Simulation summary

We ran PBEsol on the (001) surface of YAu3 (Pmmn) (15.3 Å film) and found that its density of states within about 0.2 eV of the Fermi energy is 0.512 states/eV per atom. When the hexagonal YCoGa (10-10) surface (P-62m) (t_film = 6.0 Å) is calculated with HSE06, the calculated bandgap is 0.00 eV. When rhombohedral NiAg2Cu4 (R3m) is calculated with MACE-MPA-0 (machine-learned potential), the lowest Γ-point phonon frequency excluding acoustic modes (imaginary reported as negative) is 36.10 cm-1. We ran PET-OMat-S (machine-learned potential) on a neutral Pt vacancy in Mg8ScPt6 (R-3) (30-atom cell, from the pure elements) and found that its energy of formation is 2.01 eV. When a neutral O_i center in orthorhombic TaRuPtPd (Pmmm) (cell size N_atoms = 32) is calculated with r2SCAN, the density of states within about 0.4 eV of the Fermi energy is 0.575 states/eV per atom. When Nb3Si2 (P4/mbm) is calculated with r2SCAN+SOC, the density of states within about 0.2 eV of the Fermi energy is 0.598 states/eV per atom. When a Mo_Ir center in A15 Cr3Ir (1 of 8 replaced) is calculated with HSE06 (remark: doubtful: it includes the strain energy of another functional's geometry), the ΔE_sub is 0.66 eV. We ran PBEsol on a neutral V_F center (4-fold site) in tetragonal K2NaCdF6 (I4/m) (cell size N_atoms = 30) (remark: doubtful: the average over energy may be far from the value at the Fermi level itself, and can even change the other way) and found that its density of states within about 0.4 eV of the Fermi energy is 0.499 states/eV per atom. We ran PBEsol on a neutral Sm vacancy in SmBi2O4Br (P4/mmm) (32-atom cell) and found that its average nearest-neighbor outward relaxation at the defect site is 0.168 Å and its largest displacement magnitude among host-lattice atoms is 0.175 Å. When the (10-10) surface of Fe6Ge2P (P-62m) (16.4 Å film) is calculated with r2SCAN, the mean distance to the closest neighbouring atom is 2.340 Å, the film thickness measured between the outermost atomic centers is 15.31 Å and the shortest interatomic contact is 2.205 Å. When O substituting for N (site 2 of 3) in Ga6Al2N3As5 (P1) (1 in 6) is calculated with r2SCAN+D3(BJ) (remark: doubtful), the ΔE_sub is -1.92 eV. When a sheet of SiBiTe3 is calculated with HISS, the VBM depth below vacuum is 6.03 eV. When Co3AgPd2Sb6 (R-3) is calculated with LDA (VWN), the density of states within about 0.4 eV of the Fermi energy is 0.654 states/eV per atom. When a neutral V_Cl center (next to 1 Mg and 2 Mn) in a sheet of Mg2MnCl6 (cell size N_atoms = 27) is calculated with r2SCAN, the calculated maximum gap around the Fermi energy is 1.719 eV and the calculated energy of the lowest unoccupied state relative to the highest occupied state is 1.438 eV. When monoclinic HfSn3O8 (Cm) is calculated with GW (G₀W₀@HSE06), the calculated maximum gap around the Fermi energy is 4.884 eV and the calculated energy of the lowest unoccupied state relative to the highest occupied state is 4.884 eV. We ran LDA on the tetragonal Tl4InBr5 (100) surface (I4/m) (t_film = 5.2 Å) (remark: doubtful: it includes the strain energy of another functional's geometry) and found that its surface energy is 0.19 J/m². We ran r2SCAN on a neutral V_Ta center (next to 4 Al and 8 Ta) in tetragonal Ta2Al (I4_1/amd) (aluminum-rich, 24 atoms/cell) and found that its energy of formation is 2.49 eV. When a H_O center (next to 1 Cu and 2 Mo) in copper(II) molybdate-III (P-1) (H doping level: 12.5%) is calculated with PBEsol (remark: not the ground state; doubtful: the moment doesn't fit the electron count, so bands are partly filled on this k-mesh), the density of states within about 0.4 eV of the Fermi energy is 0.292 states/eV per atom, the spin polarisation of the electronic states near the Fermi level is -41.71 %, the M_tot per cell is 0.895 μB and the largest atomic spin magnetic moment is 0.380 μB. When the monoclinic PdCu4 (010) surface (C2/m) (t_film = 3.7 Å) is calculated with HSE06 (remark: doubtful: it includes the strain energy of another functional's geometry), the surface energy is 1.45 J/m². When rhombohedral Rh4Cu (R-3m) is calculated with r2SCAN, the V/N is 13.4 Å3/atom. When Sb substituting for Ga in Heusler Co2MnGa (Fm-3m) (1 in 8) is calculated with r2SCAN, the ΔE_sub is 0.19 eV. When tetragonal PtAu2 (I4/mmm) is calculated with r2SCAN, the cell length a is 2.864 Å and the c lattice constant is 12.22 Å. When the tetragonal Pt3Ga (101) surface (I4/mcm) (t_film = 11.2 Å) is calculated with r2SCAN, the surface energy is 1.63 J/m². When a (010) film of AlCu (~8 Å thick, indexed on the ordered crystal's axes) is calculated with HSE06 (remark: doubtful), the density of states within about 0.2 eV of the Fermi energy is 0.298 states/eV per atom.